{"compound": "(10-10)-oriented CeLi3Sb2 surface", "space_group": "#164", "system": "3.9 Å thick film", "method": "DFT-PBEsol", "magnetization M [Bohr magnetons per atom]": 0.17}
{"compound": "(100)-oriented AuRhFe2 surface", "space_group": "#139", "system": "7.6 Å thick film", "method": "DFT-r2SCAN", "magnetization M [Bohr magnetons per atom]": 1.80}
{"compound": "Mn3Hf2Ge4", "space_group": "#69", "method": "DFT-r2SCAN", "magnetization M [Bohr magnetons per atom]": 0.62}
{"compound": "Sn4Co3Fe", "space_group": "#229", "method": "DFT-PBEsol", "magnetization M [Bohr magnetons per atom]": 0.38}
{"compound": "PtCo2Ir", "space_group": "#129", "method": "DFT-PBEsol", "magnetization M [Bohr magnetons per atom]": 0.85}
{"compound": "FePt5Zn4", "space_group": "P4/mmm", "system": "(110) surface, 6.0 Å film", "method": "DFT-r2SCAN", "magnetization M [Bohr magnetons per atom]": 0.37}
{"compound": "(11-20)-oriented AlMn4C2As surface", "space_group": "#187", "system": "7.3 Å thick film", "method": "DFT-HSE06", "magnetization M [Bohr magnetons per atom]": 1.41}
{"compound": "(100)-oriented IrUSi3 surface", "space_group": "#107", "system": "6.2 Å thick film", "method": "DFT (LDA)", "magnetization M [Bohr magnetons per atom]": 0.41}
{"compound": "Co4Mn", "space_group": "#87", "method": "BEEF-vdW", "magnetization M [Bohr magnetons per atom]": 1.94}
{"compound": "Fe2Co3Ni4", "space_group": "C2/m", "method": "DFT-PBEsol", "magnetization M [Bohr magnetons per atom]": 1.39}
{"compound": "SnNiO3", "space_group": "#148", "method": "DFT-r2SCAN", "magnetization M [Bohr magnetons per atom]": 0.40}
{"compound": "Fe3V", "space_group": "#69", "method": "optB88-vdW", "remark": "doubtful", "magnetization M [Bohr magnetons per atom]": 1.30}
{"compound": "(001)-oriented B1 AmP surface", "system": "8.4 Å thick film", "method": "DFT (LDA)", "magnetization M [Bohr magnetons per atom]": 3.00}
{"compound": "VSiO3", "system": "(001) thin film, around 10 Å in thickness, indices relative to the ordered structure's axes, outermost O exchanged for S", "method": "DFT-PBEsol", "magnetization M [Bohr magnetons per atom]": 0.60}
{"compound": "(11-20)-oriented CrTaB4 surface", "space_group": "#191", "system": "9.2 Å thick film", "method": "DFT-HSE06", "remark": "doubtful: the result may owe much to the strain of another method's geometry", "magnetization M [Bohr magnetons per atom]": 0.31}
{"compound": "ordered MnBr0.25Cl0.25I2.5", "space_group": "#44", "method": "vdW-DF-cx", "magnetization M [Bohr magnetons per atom]": 1.00}